When the (010) surface of MgZr3Pt2PdIn2 (space group Amm2) (6.5 Å film) is calculated with r2SCAN, the mean nearest-neighbor separation is 2.707 Å, the height difference between the highest and lowest nuclei in the film is 4.841 Å and the shortest interatomic distance is 2.580 Å.

When alpha″-Fe₈N(101) surface (8.3 Å thick layer) is calculated with PBEsol, the mean nearest-neighbor separation is 1.992 Å, the height difference between the highest and lowest nuclei in the film is 6.715 Å and the shortest interatomic distance is 1.801 Å.